DFT results

1. Ti3VWSi3 [P6322]: optB88-vdW E$_{mix}$ (ref. Ti$_3$V$_2$Si$_3$ and Ti$_3$W$_2$Si$_3$, both P63/mcm) -13.77 meV/atom